Task: estimate the r2SCAN result for Ti2PdPtAl2 (P-6m2).
Answer: electrons per atom (filled shells, Ti 3d) 2.8, band centre from the Fermi level (filled shells, Ti 3d) -1.91 eV, electrons per atom (filled shells, Pd 4d) 9.3, band centre from the Fermi level (filled shells, Pd 4d) -3.99 eV, electrons per atom (filled shells, Pt 5d) 8.9 and band centre from the Fermi level (filled shells, Pt 5d) -4.37 eV

Task: estimate the r2SCAN result for CsH3P2O6 (P-1).
Answer: mean electron effective mass 1.60 m_e

Task: estimate the r2SCAN result for CdBa2TeO6 (R-3, No. 148).
Answer: electron mass (in the ab plane) 0.29 m_e and electron mass (along c) 0.28 m_e

Task: estimate the r2SCAN+rVV10 result for C12H20BPSi (P21).
Answer: formation energy -0.10 eV/atom

Q: What does HSE06 give for Sc3LaNa4Se8 (R-3m, No. 166)?
A: The calculated band gap with spin-orbit coupling is 2.19 eV.

Q: What does r2SCAN give for Ag2O2F3 (P-1, No. 2)?
A: The mean Bader basin volume (Ag) is 16.6 Å³, the mean Bader basin volume (O) is 11.8 Å³ and the mean Bader basin volume (F) is 13.5 Å³.

Q: What does r2SCAN+U give for Y3Mn2Sb3O14 (R-3m)?
A: The elastic constant (C11) is 307 GPa, the elastic constant (C12) is 111 GPa, the elastic constant (C13) is 118 GPa, the elastic constant (C33) is 266 GPa, the elastic constant (C44) is 101 GPa and the elastic constant (C14) is -3.0 GPa.

Task: estimate the r2SCAN result for Ru3NbTa2 (P4/mmm, No. 123).
Answer: wavelength (dip in reflectance) 520 nm and reflectance (dip in reflectance) 52 %

Q: What does r2SCAN give for MgPdPtZn (I-4m2)?
A: The field gradient Vzz (Mg) is -0.59 ×10²¹ V/m², the field gradient's asymmetry (Mg) is 0.00, the quadrupole coupling size (Mg) is 2.86 MHz, the highest NQR line (Mg) is 0.858 MHz, the field gradient Vzz (Pd) is 6.12 ×10²¹ V/m² and the field gradient's asymmetry (Pd) is 0.00.

Q: What does r2SCAN give for In4Rh3 (R-3m, No. 166)?
A: The plasma frequency is 4.97 eV, the rms Fermi velocity is 6.10 ×10⁵ m/s, the resistivity times mean free path is 12.7 ×10⁻¹⁶ Ω m², the lowest plasma frequency is 4.00 eV, the highest plasma frequency is 5.39 eV and the resistivity times mean free path along best axis is 10.5 ×10⁻¹⁶ Ω m².

Task: estimate the r2SCAN result for Co2CaBP (I4mm, No. 107).
Answer: field gradient Vzz (P) -0.02 ×10²¹ V/m²

Q: What does r2SCAN+rVV10 give for MnLaFrTe3 (Cmcm, No. 63)?
A: The nearest neighbours (Mn–Te) is 2.71 Å, the nearest neighbours (La–Te) is 3.20 Å and the nearest neighbours (Fr–Te) is 3.90 Å.

Task: estimate the r2SCAN result for AlFeTa (Amm2, No. 38).
Answer: sizes of spin moments (with spin-orbit coupling, Fe) 2.23 μB and net spin moment (with spin-orbit coupling) 0.95 μB per formula unit

Task: estimate the r2SCAN+rVV10 result for YbKBr3 (Cm, No. 8).
Answer: hole mass (at 2° from c) 31 m_e, hole mass (along b) 42 m_e and hole mass (at 2° from the normal to the bc plane) 42 m_e

Q: What does r2SCAN+rVV10 give for C9H9NO2S (P-1, No. 2)?
A: The distance to the next valence band is 0.03 eV.

Q: What does r2SCAN give for PtHf (Pnma, No. 62)?
A: The unscreened plasma energy of free electrons is 3.36 eV, the least unscreened plasma energy over polarisations is 3.13 eV, the lowest plasmon is 13.87 eV, the sunlight absorbed by an opaque piece is 48 %, the daylight through a 10 nm film is 25 % and the width of hyperbolic range is 0.00 eV.